We ran r²SCAN + SOC on tetragonal O4PdZn2 (P4122) and found that its E_g (r2SCAN+SOC) is 1.58 eV.
We ran r2SCAN meta-GGA on cubic AlS4Se4Ti4 (F-43m) and found that its shortest Ti–S distance is 2.37 Å and its shortest Al–Se distance is 2.39 Å.